First-principles data

When the initial uptake of tris(dimethylamino)silane after the inhibitor aniline (100 Pa; a layer with a one-molecule gap in each cell wherever it stays) on clean W(110) vs. a-Si3N4, σ(NH2) = 4.3 nm⁻², σ(NH) = 4.3 nm⁻² (precursor at 10 Pa) is calculated with transition-state theory on r²SCAN+rVV10 (no better than guessing on published processes) (remark: this method missed its lab check on sticking probabilities; first steps on ideal surfaces, not a film's selectivity; one patch of a glass that a learned potential made; the reference surface relaxed to a lower form; the slab has a lower form; this approach missed its lab check on selectivity; uptake on W(110) is rough), the base-10 logarithm of the uptake rate on W(110) relative to Si3N4 at 150 °C is 12.7, the base-10 logarithm of the uptake rate on W(110) relative to Si3N4 at 250 °C is 11.6 and the base-10 logarithm of the uptake rate on W(110) relative to Si3N4 at 350 °C is 10.8.
When C on Al's site in AlSb in F-43m (charge +1, no free-carrier scattering) is calculated with r²SCAN + T-matrix and Boltzmann transport (remark: this method missed its lab check on dopants that give free carriers; the defect's scattering is probably a little low), the defect concentration for a 10% reduction in lattice thermal conductivity at 300 K is 5.5e+18 cm⁻³ and the defect concentration for a 50% reduction in lattice thermal conductivity at 300 K is 1e+20 cm⁻³.
When an interstitial Ti atom (Ti_i) in Ge (germanium) (net spin 2 μB at charge +2 and 3 μB at charge +1) is calculated with HISS (remark: from an extrapolated curve; such barriers missed their lab check, and real ones can be far lower), the classical barrier for hole capture at charge state +1 (configuration-coordinate diagram) is 0.39 eV.
When the surface reaction AlHCl_ads → AlCl_ads + H_ads on single-crystal Ru(0001) is calculated with harmonic transition-state theory on r²SCAN+rVV10//rev-vdW-DF2 (remark: the same calculation in rev-vdW-DF2 missed its lab check on barriers), the log10 of the backward rate constant in site⁻¹ s⁻¹ at 300 °C and unit coverages is 12.6.
We ran PBE0-D3(BJ)//ωB97X-D3(BJ) on the gas-phase ion-pair formation e⁻ + InHMe2 → InMe2⁺ + H⁻ + e⁻ (remark: not checked against measurements) and found that its 0 K thermochemical limit for the reaction is 8.11 eV.
When surface decomposition of HN(CH3)2* to N(CH3)2* + H* on the Al termination of θ-CuAl2(001) is calculated with rev-vdW-DF2, the N-H bond length in the transition state (breaking bond) is 1.59 Å, the transition-state imaginary-mode wavenumber with immobile slab atoms, sign dropped is 1089 cm-1, the transition-state net Bader charge of the adsorbate is -1.19 e and the zero-point energy correction to the forward activation energy is -0.25 eV.
We ran r²SCAN on Cl at the Σ5 (001) twist grain boundary in fcc Rh (most stable site, one solute atom per 0.72 nm²) and found that its distance from the Cl solute to the nearest Rh atom is 2.26 Å, its Bader charge on the Cl solute atom is -0.41 e and its Voronoi volume VV of solute Cl is 15.3 Å3.
When the midpoint of the 1/6[11-2](111) slip path in a random fcc Cu0.917In0.083 alloy (without segregation) is calculated with PBEsol on r²SCAN geometries (remark: not checked against measurements), the GSF energy is 132 mJ/m².
We ran r²SCAN ΔSCF on an O atom (bonded to 2 Si at 1.64 to 1.72 Å and 1 W at 2.46 Å; 2.5 Å into the amorphous SiO2 from the electrode's outer plane) in a stack of amorphous SiO2 between W(110) electrodes with 1.8 more O per nm² (remark: atoms' shifts narrowly missed their lab check; one small model of the interface; the stack has a lower, rebuilt form; the oxide's binding energies are probably too high) and found that its O 1s core-electron binding energy (CEBE) from the Fermi level, with one-line calibration to experiment is 531.95 eV.
We ran r²SCAN+rVV10 on r²SCAN geometries on an extra Ru atom in amorphous Ga2O3 (charge +2, Fermi level at mid-gap, mean over cells' lowest sites) (remark: not checked against measurements; a learned potential made the glass; charge or spin leaves the guest in some cells; an electronic state is unsure) and found that its E_sol (ref. bulk Ru) is 0.56 eV and its dissolution energy with respect to a free Ru atom is -6.11 eV.
When bare GaP(110) is calculated with HSE06//r²SCAN+rVV10 (remark: a thin slab's edges, which may be those of its other face), the valence band edge position vs. vacuum is -5.78 eV and the CBM energy relative to vacuum is -4.18 eV.
We ran transition-state theory on r²SCAN-D4//PBE0-D3(BJ) on the gas-phase reaction InMe3 + HF → InMe2F + CH4 (remark: not checked against measurements; the barrier from the reactants' complex may be much higher) and found that its log10 of the pseudo-first-order rate constant in s⁻¹ at 100 Pa of co-reactant and 200 °C is 5.3, its log10 of the pseudo-first-order rate constant in s⁻¹ at 100 Pa of co-reactant and 300 °C is 5.0 and its log10 of the pseudo-first-order rate constant in s⁻¹ at 100 Pa of co-reactant and 400 °C is 4.7.
When the reaction Sc* + 3 F* + 3 SiCl4(g) → Sc vacancy + ScCl3(g) + 3 SiFCl3(g) at a top Sc atom (originally bonded to 5 F) on five-coordinate site of ScF3(100) (1.62 nm² cell) is calculated with RPBE//r²SCAN+rVV10 (remark: r2SCAN+rVV10 missed its lab check on which materials etch; the vacancy's form may be peculiar to r2SCAN+rVV10), the overall reaction energy per atom removed is 3.76 eV.
We ran LAK on r²SCAN geometries on an In atom (bonded to 5 O; 2.80 Å from the defect) at interstitial H (charge -1; as a hydroxyl; nearest metals In at 2.6 Å, Ga at 2.6 Å, In at 2.8 Å, In at 2.8 Å and In at 3.1 Å) in amorphous indium-gallium oxide (3:1 In:Ga) (remark: such values missed their lab check, which had only other elements; a learned potential made the glass; it may ionize in a larger cell; metals trap two of the electrons, and in HSE06 such forms are almost never as stable as charge +1; includes a lasting rearrangement of the glass) and found that its ¹¹⁵In nuclear quadrupole coupling constant (C_Q) is -59 MHz.
We ran r²SCAN+rVV10 on one V atom on free-standing monolayer h-BN with a four-atom hole (one N and its three neighbours) whose 6 rim atoms each carry one H (where it lands) and found that its atoms-in-molecules (AIM) charge on V is 0.19 e, its Hirshfeld magnetic moment of V is 4.46 μ_B, its M_tot is 5 μ_B and its distance of closest approach between V and N atoms is 2.27 Å.
When the reaction O-H* + Mo(NMe2)4 → O-Mo(NMe2)3* + HNMe2 (Mo(NMe2)4 = tetrakis(dimethylamido)molybdenum) on hydroxylated monoclinic ZrO2 (-111) surface with a bridging OH density of 4.5 nm⁻² (1.33 nm² cell) is calculated with rev-vdW-DF2//r²SCAN+rVV10 (remark: r2SCAN+rVV10 missed its lab check on barriers; a lower path may exist; includes a rearrangement of the surface; its electronic state is in doubt), the activation energy from the adsorbed state is 0.40 eV.
We ran r²SCAN on a Zn atom (neighbours O at 1.92 and 2.00 Å; H at 1.62 and 1.67 Å; nearest metal Ga at 3.01 Å; 1.62 Å from the defect) at an O vacancy holding two H (charge +1; as two H on metals; the missing O was bonded to 1 Ga and 2 Zn; nearest metals Zn at 1.7 Å, Zn at 2.6 Å, Ga at 3.5 Å, Zn at 3.5 Å and Zn at 3.5 Å) in amorphous-phase InGaZnO4 (remark: a learned potential made the glass; this form is never the stable one in HSE06) and found that its s-orbital spin population in the atom's PAW sphere is -0.017 electrons, its l = 1 projected spin population in the atom's PAW augmentation sphere is 0.044 electrons and its d spin density integrated over the atom's PAW sphere is 0.054 electrons.
We ran r²SCAN on Cu interstitial migration in monoclinic gallium oxide (path: the lowest for long-range travel along one line, charge +2) (remark: a rival form or path lies close; not checked against measurements) and found that its migration volume (positive if pressure raises the barrier) is -1.0 Å3.
We ran r²SCAN+rVV10 on single In atom on free-standing graphene with a six-atom vacancy (one ring removed) whose 6 edge atoms are each terminated by one F (where it lands) (remark: this method missed its lab check) and found that its vertical distance from the sheet midplane is 2.45 Å.
We ran ωB97X-D3(BJ) on gaseous Ru(MeCp)⁻ (triplet, anion of: (methylcyclopentadienyl)ruthenium) (remark: a ground state's spin is unsure) and found that its shortest distance from the central ruthenium atom to a ligand carbon atom is 2.098 Å and its maximum centre-to-ligand Ru–C distance is 2.181 Å.
We ran transition-state theory on rev-vdW-DF2//r²SCAN+rVV10 on the reaction [C4H9O3P]H* + MoCl5 → [C4H9O3P]MoCl4* + HCl at a full inhibitor layer of butylphosphonic acid (bound by BuPO3H2 → PC4H10O3* + H*; 3.8 per nm²) on clean C54-TiSi2(001) surface (1.57 nm² cell, gas at 10 Pa) (remark: not checked against measurements; each molecule is taken to wait as the bound ion; from a constrained structure, not a true saddle; the adsorbed precursor is ionized, so this holds only at about one per cell; the constraint may raise the top; the products lie above the transition state; the separated products may be too high; the slab has a lower form; with estimated vibrations) and found that its log10 of the net rate per site in s⁻¹ at 250 °C, ignoring competing reactions is -2.9, its log10 of the net rate per site in s⁻¹ at 400 °C, ignoring competing reactions is -1.2 and its log10 of the net rate per site in s⁻¹ at 550 °C, ignoring competing reactions is -1.4.
When one added water molecule (whole or as two hydroxyls) in amorphous Ga-Zn oxide (Ga:Zn = 1:5) (at a site beside a void where it rests at charge 0 as two hydroxyls, with O bonded to Zn at 2.01 Å, Zn at 2.05 Å, Zn at 2.09 Å, and O bonded to Ga at 1.94 Å, Zn at 2.07 Å, Zn at 2.12 Å) is calculated with DD-PBE0 (remark: a learned potential made the glass; not checked against measurements, and a related check on crystals missed; one site in one model; includes a lasting rearrangement of the glass), the energy of two hydroxyls relative to the intact molecule is -0.38 eV.
We ran optB88-vdW on rev-vdW-DF2 geometries on an ordered monolayer of the phosphonic acid C10H6F17O3P (R-PO(OH)2 → RPO3H* + H*, R = 1H,1H,2H,2H-perfluorodecyl, H* on a surface anion) on TiO2 (anatase, (101) surface, no adsorbates) (2.58 molecules per nm², 1 per cell) (remark: this kind of calculation missed its lab check; such changes were mostly too negative) and found that its work function shift relative to the uncoated surface, from the vacuum potential step in the absence of band bending is 0.02 eV.
When an In atom (bonded to 5 O at 2.05 to 2.30 Å) in amorphous-phase In2O3 (defect-free, quenched sample 3) is calculated with r²SCAN with semicore states (remark: such values missed their lab check, which had only other elements; a learned potential made the glass), the ¹¹⁵In nuclear quadrupole coupling constant (C_Q) is -276 MHz.
When SiCl2(CH3)2 on the (111) surface of nickel is calculated with optB88-vdW//rev-vdW-DF2 (remark: the same calculation in rev-vdW-DF2 missed its lab check), the chemisorption or physisorption energy (negative if bound) is -0.65 eV and the energy of formation from CH4(g), SiH4(g), HCl(g) and H2(g) is -2.14 eV.
When an O atom (in C2H8AlHfO3; bonded to H, Al and Hf) of the adsorbed product of the step Hf-O-H* + AlMe3 → Hf-O-AlMe2* + CH4 (earlier: HfCl4 binds at O-H and loses Cl as HCl, then H2O replaces the grafted group's Cl with OH, releasing HCl (three times)) on (101) face of alpha-cristobalite SiO2 carrying 4.9 hydroxyls per square nanometre as single silanols (coverage 0.61 per nm²) is calculated with r²SCAN ΔSCF on r²SCAN+rVV10 geometries (remark: not checked against measurements; the product may have lower forms), the O 1s core-level shift with respect to O bound to 2 H atoms in gaseous H2O is -1.08 eV, the O 1s BE shift, initial-state part (reference: O bonded to 2 H in gas-phase H2O) is 1.21 eV and the final-state contribution to the O 1s core-level shift relative to O bonded to 2 H in gas-phase H2O is -2.29 eV.
When substitutional Ru at the Ni site 1.7 Å below the Ni/Si-terminated NiSi(111) surface (axes b < a < c) is calculated with rev-vdW-DF2 (remark: this method missed its lab check on pure metals), the substitution energy of Ru for Ni relative to solid Ru and ferromagnetic bulk Ni is -0.09 eV and the impurity segregation energy, E(this site) − E(same site type 4.0 Å deep) is -0.21 eV.
We ran r²SCAN on HSE06 geometries on S on a lattice site neighboring C on a lattice site (S_Si–C_Si) in Si (silicon) (charge +1, spin 1/2, about C3v symmetry, nucleus: Si with 4 Si at 2.35 to 2.37 Å, 3.37 Å from the atom with the most spin, mean of 3 alike) (remark: sensitive to the k-mesh) and found that its spin-up minus spin-down electron count in the atom's Voronoi cell is 0.044 electrons.
We ran DD-PBE0 on HSE06 geometries on an interstitial H atom (H_i) in alpha-quartz germanium dioxide (charge 0, spin 1/2, about C1 symmetry, nucleus: O with 2 Ge at 1.74 to 1.82 Å, 1.82 Å from the atom with the most spin) (remark: this charge is never the stable one; the sign means little, as η is near 1) and found that its CQ(¹⁷O) is 6.21 MHz.
We ran r²SCAN+rVV10 on formerly bare MgO(100) after exchanging 2.8 O per nm² for F at 2 F per O (1.41 nm² cell) (remark: a rebuilt layer, which a real surface needn't reach) and found that its mean QTAIM (Bader) atomic charge in the starting surface, surface Mg subsequently bonded to 1 added F is 1.74 e, its mean Bader charge of surface Mg bonded to 1 added F, after modification is 1.75 e, its average backbond length to O before the modification for surface Mg bound to 1 of the added F (intact backbonds only) is 2.098 Å and its mean Mg–O back-bond length after modification, intact back bonds of surface Mg bonded to 1 added F is 2.080 Å.
We ran LAK on r²SCAN geometries on an O atom (bonded to 3 Ga; 2.45 Å from the defect) at an O vacancy holding two H (charge 0; as two H on metals; the missing O was bonded to 2 Ga and 2 Zn; nearest metals Zn at 1.8 Å, Ga at 2.0 Å, Ga at 2.1 Å, Zn at 2.3 Å and Ga at 3.3 Å) in amorphous Ga-Zn oxide (Ga:Zn = 5:1) (remark: such values missed their lab check; a learned potential made the glass; the sign means little, as η is near 1) and found that its ¹⁷O quadrupole coupling constant (C_Q) is 5.95 MHz.
We ran optB86b-vdW on r²SCAN geometries on vacancy-mediated migration of Si in TiN (titanium nitride) in Fm-3m, #225 (on N's site, paired with a vacancy of N) (remark: the same calculation in r2SCAN missed its lab check) and found that its diffusion activation energy at constant vacancy concentration is 2.58 eV.